Simulation summary

[r2SCAN+rVV10] isolated Cu adatom at an Ge-alloyed B-type step edge on Cu(111) (Ge in alternate edge sites) (remark: the added element's arrangement is assumed): nearest-neighbour distance to Cu at the foot of the step = 2.36 angstrom, Bader charge at the step's foot = 0.05 e, absolute Hirshfeld spin moment at the foot of the step = 0.00 μ_B